First-principles data

Crystal	Symmetry	Theory	Shear modulus μ [GPa]	Elastic modulus (E) [GPa]
WC-type ZrTe	-	r2SCAN	58	147
iron beryllium nitride (Fe6Be2N)	Fm-3m, No. 225	r2SCAN	63	167
manganese iron boride (Mn2FeB2)	Pmmn, No. 59	r2SCAN	152	369
scandium indium oxide (Sc6In2O)	P-3m1, No. 164	r2SCAN	55	135
tantalum beryllium germanide (Ta2Be3Ge)	P6_3/mmc, No. 194	r2SCAN	151	358
BiInHf2O8	P2	PBEsol	62	163
Na2ZnSiS4	I-4, No. 82	r2SCAN	11	31
Zr-Ti-W compound ZrTiW8	P4/m, No. 83	r2SCAN	108	283